Calculated properties

Calculations on a (10-10)-oriented LuCuAl surface [P-62m] (12.1 Å film) with PET-MAD-S 1.6 (machine-learned potential) yield an E_surf of 1.74 J/m².
Calculations on a (11-20)-oriented BaAgP surface [P63/mmc] (8.9 Å film) with SevenNet-l3i5 (machine-learned potential) yield an E_surf of 0.59 J/m².
With HSE06 hybrid DFT, we obtain for Li2CdSiTe2Se2 [C2] an average distance d_avg from Se to the 4 nearest atoms of 2.515 Å and an average distance d_avg from Te to the 4 nearest atoms of 2.708 Å.
With r2SCAN meta-GGA, we obtain for a (110)-oriented Ca2Sn2AsP surface [P4mm] (5.9 Å film) (remark: doubtful) a mean density of states in a window of roughly ±0.2 eV centred on E_F of 0.384 states/eV per atom.
Calculations on a neutral vacant La site (8-fold site) in La3In3Ga [P-1] (28-atom cell, from the pure elements) with HSE06 hybrid DFT (remark: doubtful: it includes the strain energy of another functional's geometry) yield a formation enthalpy of 3.08 eV.
With r2SCAN meta-GGA, we obtain for a neutral vacant Ta site in TaWMo2N4 [P-3m1] (32-atom cell) a mean density of states in a window of roughly ±0.4 eV centred on E_F of 0.367 states/eV per atom.
With PBEsol+DMFT, we obtain for LaRhAsO [P4/nmm] a largest paramagnetic-state d-shell local moment at long times of 0.130 μ_B and a largest instantaneous d-shell moment m_inst of 1.206 μ_B.
Calculations on Ni substituting for Cu in α-CuInSe2 (10% Ni) with DFT (PBEsol) (remark: doubtful) yield a net spin magnetization integrated over the cell of 0.999 μ_B.
Calculations on a (100)-oriented Pb3O4 surface [Pbam] (10.2 Å film) with HSE06 hybrid DFT yield a VBM depth below vacuum of 6.66 eV.
Calculations on BaCa2Br6 [P-31m] with PET-OMat-S (machine-learned potential) yield a Hill-averaged shear modulus G_H of 7.08 GPa, a Hill Young's modulus E_H of 18.93 GPa, a C11 of 31.01 GPa, a C12 of 17.09 GPa, a C13 of 15.06 GPa and a C33 of 21.35 GPa.
With DFT (PBEsol), we obtain for Sr2IrBiO6 [P-1] (remark: not the ground state) a V/N of 14.1 Å3/atom.
Calculations on MgNiN [P4/mmm] with DFT (PBEsol) yield a longitudinal sound velocity v_l (polycrystalline) of 7.064 km s⁻¹, a transverse sound velocity v_t of the polycrystalline aggregate of 3.930 km s⁻¹ and a Debye temperature from elastic constants of 579.0 K.